First-principles data

[harmonic transition-state theory on optB88-vdW//rev-vdW-DF2] C2H4* → 2 CH2* on Si/Ti-terminated Ti5Si3(0001) (remark: the same calculation in rev-vdW-DF2 missed its lab check on barriers; the program warned about an electronic state): decadic logarithm of the forward rate coefficient in s⁻¹ at 200 °C = 0.8, decadic logarithm of the forward rate coefficient in s⁻¹ at 300 °C = 3.1, decadic logarithm of the forward rate coefficient in s⁻¹ at 400 °C = 4.6, log10 of the reaction probability per gas-surface collision at 300 °C = 0.0
[RPBE//rev-vdW-DF2] breakdown of CHOH already adsorbed on Al/Sc-terminated Al3Sc(111) into CH* and OH*: forward activation barrier from the adsorbed reactant = 0.41 eV
[ωB97M-V/SMD//B3LYP-D4 with no outer waters] the aqueous conversion of [Y(C4H4O6)(H2O)5]⁺ (dodecahedral, singlet, ligand bound by 1 alcohol OH and 2 carboxyl O, protonated at alcohol O and coordinated alcohol O) to [Y(C4H4O6)(H2O)6]⁺ (dodecahedral, singlet, ligand bound by 1 alcohol OH and 1 carboxyl O, protonated at alcohol O and coordinated alcohol O), balanced by liquid water; ligand, in any protonation state: L-tartrate (remark: not checked against measurements): standard free energy change ΔG° at 25 °C = 29.1 kJ mol⁻¹
[r2SCAN on HSE06 geometries] wurtzite zinc oxide, Zn self-interstitial adjacent to a N dopant on an O site (Zn_i–N_O), q = +2, S = 1/2, approximately C1 symmetry: N↑ − N↓ summed over all N atoms = 0.60 electrons, N↑ − N↓ summed over all O atoms = 0.27 electrons, N↑ − N↓ summed over all Zn atoms = 0.12 electrons
[PBEsol + Boltzmann transport with a constant mean free path] cubic Li2MgTl in Fm-3m, No. 225, r2SCAN-relaxed structure (remark: the same calculation in r2SCAN missed its lab check): initial slope dρ_H/dB of the ordinary Hall resistivity at 295 K (negative if electron-like) = 0.707 ×10⁻¹⁰ m³/C
[optB88-vdW//r2SCAN+rVV10] bare Ru(0001), full inhibitor layer of N,N-dimethylaniline (bound by PhNMe2 → C8H10N* + ½ H2), 1.57 nm² cell, 1.9 molecules per nm² (remark: r2SCAN+rVV10 missed its lab check on layers' densities and losses): average ΔE of reaction per molecule = -2.04 eV, reaction energy of re-inserting the least stable molecule into the layer = -1.54 eV
[DFT (r2SCAN)] O vacancy near the interface of HfO2 on SiO2 on Si(001), 2.6 Å into the amorphous SiO2 from interface 3, the second interface of SiO2 with HfO2, at a site bonded to 1 Hf + 1 Si (remark: one site in one model; one charge is only metastable; the same calculation in HSE06 missed its lab check): trap energy ET − EV for the +2/+1 transition, referenced to the Si valence band = -0.03 eV
[DFT (LDA)] 5-layer stack of WSe2 in AbA CaC BcB CaC AcA stacking, stacking listed bottom to top, anions in uppercase (remark: not checked against measurements; the LDA lacks long-range dispersion): interlayer binding energy per unit area per interface = 12.69 meV Å⁻²
[r2SCAN+rVV10] clean p(2×2)-reconstructed Si(100) surface with asymmetric (buckled) dimers after uptake of 5.1 H atoms/nm², surface area of 1.18 nm² per cell: initial mean Bader charge of surface Si later bonded to 1 added H = -0.01 e, mean atoms-in-molecules (AIM) Bader charge after the modification for surface Si having 1 added H in its coordination shell = 0.70 e, mean Si–Si back-bond length before modification, for back bonds that stay intact, surface Si bonded to 1 of the added H = 2.352 Å, mean bond distance from surface Si carrying 1 added H to its back-bonded Si neighbors, intact bonds, after modification = 2.372 Å
[r2SCAN on r2SCAN+rVV10 geometries] uncovered (111) face of rhodium, I atom (bonded to 3 Rh of the surface; one of 3 alike) of reacted SiI4 (split into ISi (on Rh) and 3 × I (on Rh)), adsorbed at an areal density of 1.01/nm² (remark: other products may be lower): atoms-in-molecules (AIM) charge on I in the ground state = -0.06 e, final-state Bader charge of I, including the core-hole charge = 0.12 e, change in adsorbate Bader electron population from the ground state to the core-hole state (overestimates electron transfer) = 0.90
[DD-r2SCAN] β-Ga2O3 in C2/m, vacancy of O, on the O site with 3 Ga neighbours at a mean 1.91 Å, net spin 0 μB at charge +2 and 1 μB at charge +1, in a metastable form at charge +2 (remark: one charge is never the lowest (negative U); the host also self-traps holes; such values missed their lab check): vertical PL energy, valence band hole captured by the defect at q = +1 = 1.90 eV
[r2SCAN-D4//ωB97X-D3(BJ)] gas-phase ion-pair dissociation e⁻ + ZrOCl2 → ZrCl2⁺ + O⁻ + e⁻ (remark: not checked against measurements): thermodynamic energy threshold E_thr at 0 K = 13.27 eV